First-principles data

Compound	Case	Method	Remark	Result
gaseous Fe(acac)	name: (acetylacetonato)iron	ωB97M-V//ωB97X-D3(BJ)	not checked against measurements; a ground state's spin is unsure; not a one-electron transition, so may not be a spectrum's first strong band	EA_vert 0.49 eV
gaseous SiHF	name: fluorosilylene	r²SCAN-D4//ωB97X-D3(BJ)	not checked against measurements	EA_vert 0.87 eV; vertical detachment energy (VDE) of the anion 1.04 eV
gaseous Al(CF3)	name: (trifluoromethyl)aluminium	r²SCAN-D4//ωB97X-D3(BJ)	not checked against measurements	EA_vert 0.78 eV; adiabatic electron affinity (AEA) 0.88 eV; vertical detachment energy (VDE) of the anion 0.91 eV
gaseous Cu(OAc)	name: (acetato)copper	r²SCAN-D4//ωB97X-D3(BJ)	not checked against measurements	EA_vert 1.08 eV; adiabatic EA with rearrangement of the anion 1.37 eV; vertical detachment energy of the rearranged negative ion 2.14 eV
gaseous SnClI	name: chloroiodotin	r²SCAN-D4//ωB97X-D3(BJ)	not checked against measurements; probably a little low, as the bonds to iodine come out too short	EA_vert 1.54 eV; vertical detachment energy (VDE) of the anion 1.85 eV
gaseous LuI	name: lutetium monoiodide	CCSD(T)//ωB97X-D3(BJ)	not checked against measurements; includes a large, rough spin-orbit shift; probably a little low, as the bonds to iodine come out too short	EA_vert 0.40 eV
gaseous B2Cl4	name: diboron tetrachloride	ωB97M-V//ωB97X-D3(BJ)	not checked against measurements	EA_vert 0.23 eV; vertical detachment energy (VDE) of the anion 2.22 eV
gaseous CrI	name: chromium monoiodide	PBE0-D3(BJ)//ωB97X-D3(BJ)	not checked against measurements; probably a little low, as the bonds to iodine come out too short	EA_vert 1.25 eV
gaseous CF2ClI	name: chlorodifluoroiodomethane	CCSD(T)//ωB97X-D3(BJ)	not checked against measurements	EA_vert 0.18 eV; adiabatic electron affinity (AEA) 1.36 eV; vertical detachment energy (VDE) of the anion 2.54 eV
gaseous Co(MeCp)2	name: bis(methylcyclopentadienyl)cobalt	PBE0-D3(BJ)//ωB97X-D3(BJ)	not checked against measurements	EA_vert 0.23 eV; adiabatic electron affinity (AEA) 0.67 eV; vertical detachment energy (VDE) of the anion 0.81 eV
gaseous n-C3F7I	name: heptafluoro-1-iodopropane	ωB97M-V//ωB97X-D3(BJ)	not checked against measurements	EA_vert 0.10 eV; adiabatic electron affinity (AEA) 1.45 eV; vertical detachment energy (VDE) of the anion 2.94 eV
gaseous GeCl2I2	name: dichlorodiiodogermane	ωB97M-V//ωB97X-D3(BJ)	not checked against measurements; probably a little low, as the bonds to iodine come out too short	EA_vert 1.34 eV; vertical detachment energy (VDE) of the anion 3.36 eV
gaseous RhOI	name: iodooxorhodium	ωB97M-V//ωB97X-D3(BJ)	not checked against measurements; probably a little low, as the bonds to iodine come out too short	EA_vert 2.49 eV; vertical detachment energy (VDE) of the anion 3.33 eV
gaseous CFBr	name: bromofluoromethylene	CCSD(T)//ωB97X-D3(BJ)	not checked against measurements	EA_vert 0.76 eV; adiabatic electron affinity (AEA) 1.27 eV; vertical detachment energy (VDE) of the anion 1.79 eV
gaseous MnI(CO)2	name: dicarbonyliodomanganese	r²SCAN-D4//ωB97X-D3(BJ)	not checked against measurements; probably a little low, as the bonds to iodine come out too short	EA_vert 1.67 eV; vertical detachment energy (VDE) of the anion 2.54 eV
gaseous CuBr	name: copper monobromide	B2GP-PLYP-D3(BJ)//ωB97X-D3(BJ)	not checked against measurements	EA_vert 1.31 eV; adiabatic electron affinity (AEA) 1.35 eV; vertical detachment energy (VDE) of the anion 1.49 eV
gaseous Zr(CH2Ph)Cl3	name: (benzyl)trichlorozirconium	B2GP-PLYP-D3(BJ)//ωB97X-D3(BJ)	not checked against measurements; an electronic state is unsure	EA_vert 0.61 eV
gaseous PtI	name: platinum monoiodide	ωB97M-V//ωB97X-D3(BJ)	not checked against measurements; includes a large, rough spin-orbit shift; probably a little low, as the bonds to iodine come out too short	EA_vert 2.07 eV; vertical detachment energy (VDE) of the anion 2.09 eV
gaseous RuO	name: ruthenium monoxide	B2GP-PLYP-D3(BJ)//ωB97X-D3(BJ)	not checked against measurements; spin-contaminated	EA_vert 1.17 eV; adiabatic electron affinity (AEA) 1.18 eV; vertical detachment energy (VDE) of the anion 1.17 eV
gaseous MoCp	name: (cyclopentadienyl)molybdenum	B2GP-PLYP-D3(BJ)//ωB97X-D3(BJ)	not checked against measurements	EA_vert 0.81 eV; adiabatic electron affinity (AEA) 0.95 eV; vertical detachment energy (VDE) of the anion 1.02 eV
gaseous ScI2(OH)	name: hydroxodiiodoscandium	r²SCAN-D4//ωB97X-D3(BJ)	not checked against measurements; probably a little low, as the bonds to iodine come out too short	EA_vert 1.30 eV; vertical detachment energy (VDE) of the anion 1.69 eV
gaseous CoCp(CO)	name: carbonyl(cyclopentadienyl)cobalt	PBE0-D3(BJ)//ωB97X-D3(BJ)	not checked against measurements; the double hybrid and the other functionals disagree	EA_vert 0.36 eV
gaseous TiEtCl	name: chloro(ethyl)titanium	B2GP-PLYP-D3(BJ)//ωB97X-D3(BJ)	not checked against measurements; spin-contaminated	EA_vert 0.40 eV
gaseous FeI3	name: iron triiodide	ωB97M-V//ωB97X-D3(BJ)	not checked against measurements; unsure, as CCSD(T) disagrees; probably a little low, as the bonds to iodine come out too short	EA_vert 4.26 eV; vertical detachment energy (VDE) of the anion 4.64 eV
gaseous IrI	name: iridium monoiodide	B2GP-PLYP-D3(BJ)//ωB97X-D3(BJ)	not checked against measurements; includes a large, rough spin-orbit shift; spin-contaminated; probably a little low, as the bonds to iodine come out too short	EA_vert 1.64 eV
gaseous Ni(OH)(acac)	name: (acetylacetonato)(hydroxo)nickel	r²SCAN-D4//ωB97X-D3(BJ)	not checked against measurements; the double hybrid and the other functionals disagree	EA_vert 0.99 eV
gaseous IrF2(NH2)	name: amidodifluoroiridium	B2GP-PLYP-D3(BJ)//ωB97X-D3(BJ)	not checked against measurements	EA_vert 0.88 eV; adiabatic electron affinity (AEA) 1.94 eV; vertical detachment energy (VDE) of the anion 2.64 eV
gaseous SiFBrI2	name: bromofluorodiiodosilane	ωB97M-V//ωB97X-D3(BJ)	not checked against measurements	EA_vert 0.19 eV; adiabatic electron affinity (AEA) 1.52 eV; vertical detachment energy (VDE) of the anion 2.76 eV
gaseous Re(O)Me	name: methyloxorhenium	r²SCAN-D4//ωB97X-D3(BJ)	not checked against measurements	EA_vert 1.09 eV
gaseous OsBr4	name: osmium tetrabromide	B2GP-PLYP-D3(BJ)//ωB97X-D3(BJ)	not checked against measurements; a ground state's spin is unsure; spin-contaminated	EA_vert 2.33 eV
gaseous Ta(NH2)2	name: diamidotantalum	CCSD(T)//ωB97X-D3(BJ)	not checked against measurements; spin-contaminated	EA_vert 0.17 eV
gaseous Fe(CO)3(N2)	name: tricarbonyl(dinitrogen)iron	ωB97M-V//ωB97X-D3(BJ)	not checked against measurements; spin-contaminated	EA_vert 1.06 eV